At the r2SCAN+SOC level, the (110) surface of ZrAg5 (C2/m) (11.0 Å film) (remark: doubtful: it includes the strain energy of another functional's geometry) shows a specific surface energy of 1.35 J m⁻². According to r2SCAN, tetragonal scandium palladium arsenide ScPd4As2(001) (P42/mnm) (8.0 Å thick layer) has a specific surface energy of 1.23 J m⁻². At the r2SCAN level, the (11-20) surface of rhombohedral Mn2Fe5Co intermetallic (R3m) (4.8 Å thick layer) (remark: doubtful) shows a specific surface energy of 0.38 J m⁻². At the PET-OMat-S (machine-learned potential) level, the (100) surface of tetragonal AuAg2In intermetallic (I-4m2) (8.3 Å thick layer) shows a specific surface energy of 0.72 J m⁻². At the r2SCAN level, the (001) surface of tetragonal NbAu2 intermetallic (I4/mmm) (6.0 Å thick layer) shows a specific surface energy of 1.22 J m⁻². According to HSE12s, trigonal molybdenum platinum carbide Mo2PtC(10-10) (P-3m1) (5.0 Å thick layer) (remark: doubtful: it includes the strain energy of another functional's geometry) has a specific surface energy of 2.34 J m⁻². According to r2SCAN+rVV10+SOC, the (110) surface of orthorhombic CaLa2Pd intermetallic (Pnma) (9.0 Å thick layer) (remark: doubtful: it includes the strain energy of another functional's geometry) has a specific surface energy of 1.09 J m⁻². According to r2SCAN+SOC, L12 PdCu3(311) (6.6 Å thick layer) (remark: doubtful: it includes the strain energy of another functional's geometry) has a specific surface energy of 1.83 J m⁻². According to r2SCAN, the (10-10) surface of hexagonal Au2Cu intermetallic (P-62m) (13.0 Å thick layer) has a specific surface energy of 1.11 J m⁻². At the MEAM (force field) level, the (110) surface of tetragonal Fe4Pt5 intermetallic (I4/mmm) (22.7 Å thick layer) shows a specific surface energy of 2.49 J m⁻². According to PET-MAD-S 1.6 (machine-learned potential), the (110) surface of MgZrZn2 (Fm-3m) (16.1 Å film) has a specific surface energy of 1.28 J m⁻². At the PBEsol level, monoclinic scandium tungsten carbide Sc2W2C3(110) (C2/m) (9.1 Å thick layer) shows a specific surface energy of 2.72 J m⁻². At the PBEsol level, the (001) surface of Zr4Al (I4/m) (6.4 Å film) shows a specific surface energy of 1.68 J m⁻². According to SCAN+rVV10, the (110) surface of LiAlO2 (I41/amd) (5.5 Å film) (remark: doubtful: it includes the strain energy of another functional's geometry) has a specific surface energy of 2.27 J m⁻². According to r2SCAN+D3(BJ), monoclinic YHOSe(010) (P21/m) (17.8 Å thick layer) has a specific surface energy of 0.86 J m⁻². According to r2SCAN, the (010) surface of Pt5Pd4 (Immm) (4.1 Å film) has a specific surface energy of 2.14 J m⁻². At the HSE06 level, tetragonal calcium gallium nitride Ca4Ga2N(101) (I41/amd) (9.3 Å thick layer) (remark: doubtful: it includes the strain energy of another functional's geometry) shows a specific surface energy of 0.72 J m⁻². At the r2SCAN+rVV10+SOC level, monoclinic barium platinum antimonide BaPt2Sb2(110) (C2/m) (9.5 Å thick layer) (remark: doubtful: it includes the strain energy of another functional's geometry) shows a specific surface energy of 0.83 J m⁻². According to optB88-vdW, trigonal HfTi3As2P2(11-20) (P3m1) (5.3 Å thick layer) (remark: doubtful: it includes the strain energy of another functional's geometry) has a specific surface energy of 1.82 J m⁻². At the r2SCAN level, the (010) surface of La6P5S (C2/m) (12.6 Å film) shows a specific surface energy of 1.41 J m⁻². At the PBEsol level, the (010) surface of TiVO4 (P21/m) (7.3 Å film) shows a specific surface energy of 0.46 J m⁻². At the HSEsol level, hexagonal Pd2AsTe(11-20) (P-6m2) (6.0 Å thick layer) (remark: doubtful: it includes the strain energy of another functional's geometry) shows a specific surface energy of 0.64 J m⁻². According to HISS+SOC, rhombohedral zirconium zinc nitride Zr2ZnN(11-20) (R-3m) (8.1 Å thick layer) (remark: doubtful: it includes the strain energy of another functional's geometry) has a specific surface energy of 2.06 J m⁻². At the PBEsol level, rock-salt SrS(001) (9.0 Å thick layer) shows a specific surface energy of 0.44 J m⁻². According to PBEsol, monoclinic titanium niobium nitride Ti2Nb3N5(001) (C2/m) (9.7 Å thick layer) has a specific surface energy of 2.05 J m⁻². According to TM, monoclinic lithium copper oxide Li5CuO4(100) (C2/m) (8.9 Å thick layer) (remark: doubtful: it includes the strain energy of another functional's geometry) has a specific surface energy of 1.68 J m⁻². At the HSE06 level, the (110) surface of tetragonal ZrTiPdIn intermetallic (P4mm) (12.8 Å thick layer) (remark: doubtful: it includes the strain energy of another functional's geometry) shows a specific surface energy of 1.37 J m⁻². According to WC, the (001) surface of tetragonal RuPt2 intermetallic (I4/mmm) (5.8 Å thick layer) (remark: doubtful: it includes the strain energy of another functional's geometry) has a specific surface energy of 1.95 J m⁻². At the r2SCAN+SOC level, the (100) surface of monoclinic Au4Cu5Zn intermetallic (C2/m) (13.4 Å thick layer) (remark: doubtful: it includes the strain energy of another functional's geometry) shows a specific surface energy of 1.32 J m⁻². According to PET-OMat-S (machine-learned potential), the (110) surface of orthorhombic Mg3ZrPt2 intermetallic (Pmc21) (7.4 Å thick layer) has a specific surface energy of 1.27 J m⁻². At the PET-OMat-S (machine-learned potential) level, the (001) surface of FeCo6Ni5 (Immm) (5.2 Å film) shows a specific surface energy of 2.49 J m⁻². At the r2SCAN level, the (101) surface of tetragonal Co4Pt5Ni4 intermetallic (I4/m) (10.2 Å thick layer) shows a specific surface energy of 2.37 J m⁻².